With r2SCAN, we obtain for an In atom (bonded to 5 O; 3.84 Å from the defect) at an O vacancy (charge +2; the missing O was bonded to 2 Ga and 1 Zn; nearest metals Zn at 1.7 Å, Ga at 2.6 Å, Ga at 2.8 Å, Ga at 3.6 Å and Ga at 3.7 Å) in amorphous InGaZnO4 of low density (5.24 g/cm³) (remark: such values missed their lab check, which had only other elements; a learned potential made the glass; includes a lasting rearrangement of the glass) a ¹¹⁵In quadrupolar coupling constant C_Q of 272 MHz and an asymmetry ηQ of the quadrupole coupling tensor of 0.30.

With RPA@PBEsol//r2SCAN+rVV10, we obtain for atomic O adsorbed on Si0.5Ge0.5(100)-(2×1), with one H on each dimer atom (θ = 0.82 nm⁻²) (remark: not checked against measurements; one random arrangement of the alloy; a bond of the surface opens) an Ead (negative values indicate attraction to the surface) of -5.99 eV.

Calculations on arsenic-site ruthenium (Ru_As) in monoclinic As2Te3 (at the 4i position with 6 Te nearest neighbours at 2.87 Å on average) with r2SCAN+rVV10 with HSE06 band edges (remark: spin-orbit coupling matters here, and is left out; less sure for a partly filled d or f shell; this method missed its lab check) yield an E(0/−1) - E_VBM of 0.35 eV and an E_CBM - E(0/−1) of 0.42 eV.

With RPBE//rev-vdW-DF2, we obtain for the reaction Sc(CH3CH(CH2)CH3)Cp2* → Sc(CH3C(CH2)CH3)Cp2* + H* on Al/Sc-terminated Al3Sc(111) (remark: a pose with a barely broken bond is lower) a forward barrier Ea,fwd, referenced to the adsorbed reactant of 0.39 eV.